DFT results

amorphous Ga-Zn mixed oxide with a molar Ga-to-Zn ratio of 1:2, Zn atom (neighbours O at 1.87, 1.94 and 1.95 Å; nearest metal Zn at 2.98 Å; 2.09 Å from the defect) at an O vacancy (charge +1; the missing O was bonded to 1 Ga and 3 Zn; nearest metals Ga at 2.0 Å, Zn at 2.1 Å, Zn at 2.3 Å, Zn at 2.4 Å and Zn at 3.5 Å) / LAK on r2SCAN geometries (remark: a learned potential made the glass; this form is never the stable one in HSE06) / l = 0 component of the spin population in the atom's PAW augmentation sphere 0.006 electrons / p contribution to the atom's net spin in its projector augmented-wave (PAW) sphere 0.013 electrons / l = 2 spin population in the atom's PAW augmentation sphere 0.013 electrons
pristine Cu2O(111), ordered monolayer of the phosphonic acid C12H24F3O3P (R-PO(OH)2 → RPO3H* + H*, R = 12,12,12-trifluorododecyl, H* on a surface anion) / BEEF-vdW on rev-vdW-DF2 geometries (remark: not checked against measurements; a non-stoichiometric surface may be more stable; a small difference, which magnifies errors; at one density or more, includes a rearrangement of the surface; at one density or more, a proton has passed between the heads, so the equation gives their average form) / ΔE per added molecule (2.15 → 3.23 molecules/nm², ΔE < 0 favorable) -3.4 eV
gaseous AsH2(OSiMe3), name: (trimethylsiloxy)arsine / PBE0-D3(BJ)//ωB97X-D3(BJ) (remark: not checked against measurements) / VIE 9.44 eV / ionization energy (adiabatic) 8.65 eV / EA (adiabatic) 0.05 eV / E(neutral) − E(anion) at the anion's equilibrium geometry 1.94 eV
monoclinic (P21/c) ZrO2 with Sr on 3.12% of the cation sites and compensating vacancies on 1.56% of the O sites, clamped to the polar phase's (001) plane at -1% biaxial strain, in its own lowest orientation, one quasi-random Zr31SrO63 cell / r2SCAN+rVV10 / ECN(Sr) 5.6 / average bond distance of Sr to its bonded neighbors 2.394 Å / ECN(Zr) 6.6 / average bond distance of Zr to its bonded neighbors 2.129 Å / ECN(O) 3.4 / average bond distance of O to its bonded neighbors 2.131 Å
amorphous indium gallium zinc oxide with an atomic ratio of In:Ga:Zn = 1:1:2, O atom (bonded to 2 In and 2 Zn; 2.75 Å from the defect) at an O vacancy holding one H (charge +1; as H on metal; the missing O was bonded to 1 In and 2 Zn; nearest metals Zn at 1.8 Å, Zn at 1.9 Å, In at 2.8 Å, Zn at 2.8 Å and Zn at 3.3 Å) / r²SCAN (remark: not checked against measurements; a learned potential made the glass; without the cell's charged background, about 0.2 eV higher per unit of positive charge; with the core hole its sign may differ) / initial-state chemical shift of the O 1s binding energy from its mean in the defect-free film 0.25 eV / initial-state contribution to the O 1s binding energy shift, referenced to the same atom with no defect present 0.21 eV
LuPd2Si2 (I4/mmm), r2SCAN structure / LAK / ballistic conductance per unit area across the (001) plane 0.837 ×10¹⁵ S/m² / ballistic conductance per unit area across the (100) plane 0.584 ×10¹⁵ S/m² / ballistic conductance per unit area across the (110) plane 0.557 ×10¹⁵ S/m² / ballistic conductance per unit area across the (101) plane 0.637 ×10¹⁵ S/m² / ballistic conductance per unit area across the (111) plane 0.580 ×10¹⁵ S/m²
the gas-phase reaction AlH2(NMe2) → AlH + HNMe2 / transition-state theory on ωB97M(2)//PBE0-D3(BJ) (remark: not checked against measurements; the program warned about an electronic state) / log10 k∞ (s⁻¹) at 200 °C -18.2 / log10 k∞ (s⁻¹) at 300 °C -12.6 / log10 k∞ (s⁻¹) at 400 °C -8.7
uncovered (0001) face of ruthenium, F atom (bonded to W, and to Ru of the surface; F-W 2.14 Å, F-surface Ru 2.22 Å) of intact adsorbed WF6, coverage 0.99 per nm² / r2SCAN ΔSCF on r2SCAN+rVV10 geometries (remark: not checked against measurements) / F 1s binding energy shift relative to F bonded to W in gas-phase WF6 (work function of the adsorbate-free surface added) -5.28 eV / initial-state F 1s chemical shift referenced to W-bonded F in the free WF6 molecule, after adding the surface's pre-adsorption work function -2.18 eV / core-hole screening part of the F 1s CLS relative to F bonded to W in an isolated WF6 molecule, with the pre-adsorption surface work function added to the binding energy -3.10 eV
gaseous ZrCl4(NCMe), name: (acetonitrile)tetrachlorozirconium / ωB97X-D3(BJ) / zero point energy (ZPE) 1.427 eV
the aqueous cleavage of the Si-H bond of Si(SiH3)F2-H (a cluster model of silicon) by water, 3 further explicit waters, in pure water, associative path / ωB97M-V/SMD//B3LYP-D4 (remark: this method missed its lab check) / gas-phase electronic energy term in the Gibbs free energy barrier ΔG‡ at 25 °C 28.9 kJ/mol / continuum solvation contribution to the Gibbs energy of activation at 25 °C -3.5 kJ/mol / vibrational zero-point term in the activation Gibbs energy at T = 25 °C -4.1 kJ/mol / thermal enthalpy contribution to ΔG‡ at 25 °C -1.1 kJ/mol / −TΔS contribution to ΔG‡ at 25 °C 44.1 kJ/mol
Si(100)-(2×1) with every dimer capped by one OH and one H, the OH groups aligned on one side of the row, C atom (bonded to 2 H, C and Ga; one of 3 alike) of intact adsorbed GaEt3, coverage 0.85 per nm² / r2SCAN on r2SCAN+rVV10 geometries / C Bader charge (ground state) -0.36 e / Q_Bader of C (final state, incl. core-hole charge) -1.19 e / increase in the adsorbate's Bader electron population with the core hole (an overestimate of the charge transfer) 0.08 / range of initial-state C 1s core-level shifts among like atoms (max − min) 0.29 eV
In_Ta in a-Ta2N, mean over sites / RPBE on r2SCAN geometries (remark: not checked against measurements; a learned potential made the glass; only 1 site gave a value; sites were chosen for an easy hop of the host's atom) / impurity–vacancy binding energy with a neighboring V_Ta (positive values mean attraction) 0.98 eV
polar orthorhombic (Pca21) Hf0.5Zr0.5O2 with Ca on 3.12% of the cation sites and compensating vacancies on 1.56% of the O sites, clamped to the polar phase's (001) plane at -3% biaxial strain, in its own lowest orientation, one quasi-random Zr16Hf15CaO63 cell / DFT-LDA (remark: not checked against measurements) / relative energy (polar Pca2_1 film = 0) -62.3 meV per formula unit
bare Mo(110), ordered monolayer of the sulfonic acid C12H26O3S (R-SO3H → RSO3* + ½ H2, R = dodecyl), 4.09 molecules per nm², 2 per cell / r2SCAN+rVV10 on rev-vdW-DF2 geometries (remark: this kind of calculation missed its lab check; such changes were mostly too negative) / change in work function after coating (Δφ) -2.98 eV
W(C2H4)2(CO)4 (solid), molecular crystal, space group Aea2, 2 formula units per primitive cell / PBE0-D4//rev-vdW-DF2 (remark: the same calculation in rev-vdW-DF2 missed its lab check on differences between like compounds) / static sublimation energy without vibrational contributions 74.6 kJ/mol / enthalpy of sublimation at 298 K 69.0 kJ/mol / ΔE_disp (D4 part of the static sublimation energy) 80.3 kJ/mol
amorphous indium gallium zinc oxide with an atomic ratio of In:Ga:Zn = 1:3:6, O atom (neighbours Ga at 1.87 Å (which has 4 O), Zn at 1.96 Å (4 O), In at 2.17 Å (6 O), Zn at 2.24 Å (5 O)), defect-free, quenched sample 3, 1 eV broadening, energy scale calibrated to ZnO's measured peak / r2SCAN with half a core hole (remark: not checked against measurements; a learned potential made the glass) / O K-edge XAS peak cross-section (1st of 2 peaks) 1.27 Mb / maximum cross-section σ_max of O K-edge absorption peak 2 of 2 1.02 Mb
initially bare GaAs(110), after adsorbing 4.4 HF per nm², 1.35 nm² cell / r2SCAN+rVV10 (remark: from a provisional projection) / average Ga-As back-bond ICOHP before surface modification (bonds that stay intact, surface Ga that receives 1 added F) -5.45 eV / mean ICOHP of the intact Ga–As back bonds after modification, for surface Ga bonded to 1 added F -5.03 eV
(Li, Si)-codoped w-AlN with Li on 8.33% and Si on 16.7% of cation sites, stress-free, one quasi-random Al36Si8Li4N48 cell, single domain / r2SCAN+rVV10 (remark: this method missed its lab check) / d33 4.8 pm/V / d31 -1.9 pm/V / d15 -2.5 pm/V / d33,f piezo coefficient of a clamped thin film (c-axis direction) 3.75 pm/V
clean (111) facet of Cu, trimethylaluminium adsorbed on a full inhibitor layer of acetic acid (bound by AcOH → C2H3O2* + ½ H2; 6.7 per nm²), 1.48 nm² cell / rev-vdW-DF2//r2SCAN+rVV10 (remark: not checked against measurements) / adsorption energy for molecular (undissociated) adsorption, negative if favorable -0.33 eV
InGaZnO4 (amorphous, low density, 5.53 g/cm³), In atom (neighbours O at 2.09, 2.15, 2.18, 2.20, 2.25 and 2.26 Å; nearest metal Ga at 2.79 Å; 4.91 Å from the defect) at an O vacancy holding one H (charge 0; as H on metal; the missing O was bonded to 2 In and 1 Zn; nearest metals In at 1.9 Å, In at 2.3 Å, Zn at 2.4 Å, In at 3.2 Å and Zn at 3.3 Å) / r²SCAN (remark: a learned potential made the glass; this form is never the stable one in HSE06) / l = 0 component of the spin population in the atom's PAW augmentation sphere 0.003 electrons / p contribution to the atom's net spin in its projector augmented-wave (PAW) sphere 0.000 electrons / l = 2 spin population in the atom's PAW augmentation sphere 0.001 electrons
(101) surface of α-cristobalite SiO2 with a single-silanol density of 4.9 nm⁻², N atom (in C6H19AlN3; bonded to 2 C and Al) of reacted Al(NMe2)3 (turned into C6H19AlN3 (with H from the slab, on O)), coverage 0.61 per nm² / r2SCAN+rVV10 (remark: other products may be lower) / length of the shortest nitrogen–carbon bond 1.44 Å / N-C bond length (max) 1.45 Å / bond distance R(N–Al) 1.79 Å / perpendicular height above the outermost heavy atom of the adsorbate-free substrate 2.7 Å
cassiterite (tin dioxide), P replacing O / DD-RSH-CAM (remark: this charge state isn't settled) / P–O nearest-neighbour bond length for charge +5 1.58 Å / off-center distance of the P dopant, charge state +5 1.69 Å / P–O nearest-neighbour bond length for charge +3 1.63 Å / off-center distance of the P dopant, charge state +3 1.39 Å / P–O nearest-neighbour bond length for charge +1 1.67 Å / off-center distance of the P dopant, charge state +1 0.91 Å
RuH2(PF3)3 adsorbed on Ru/Si-terminated CsCl-type RuSi(110) / r2SCAN+rVV10//rev-vdW-DF2 (remark: the same calculation in rev-vdW-DF2 missed its lab check) / E_f (vs. Ru(s), HF(g), PH3(g), H2(g)) -8.86 eV
Si–Ge bond oxidation by peracetic acid in water (SiH2(GeH3)–GeH3 cluster model of SiGe), 3 further explicit waters, etchant at 1 mol/L, one-step oxidation / ωB97M-V/C-PCM//B3LYP-D4 (remark: this method missed its lab check) / ΔG of the reactant complex vs. separated reactants (25 °C) 35.5 kJ/mol / Gibbs energy of the transition state relative to the separated reactants (Si-O forms, Ge-O forms, Si-Ge breaks, O-O breaks and H transfer, 25 °C) 136.0 kJ/mol / Gibbs energy ΔG of the post-reactive complex relative to the reactants at infinite separation (25 °C) -390.1 kJ/mol